First-principles data

Crystal & Space group & Method & E$_f$ [eV atom⁻¹] \\
\hline
ScSbTe$_3$ & Pnma & r2SCAN+rVV10 & -0.76 \\
VPt$_4$ & Cmmm & r²SCAN & -0.44 \\